Calculated properties

We ran HSE03 on K2BrCl (space group No. 123) (remark: doubtful: it includes the strain energy of another functional's geometry) and found that its energy of mixing from KCl and KBr in the Fm-3m structure is 9.114 meV/atom.

When K4BrCl3 (space group No. 221) is calculated with revPBE+D3(BJ) (remark: doubtful: it includes the strain energy of another functional's geometry), the energy of mixing from KCl and KBr in the Fm-3m structure is 8.066 meV/atom.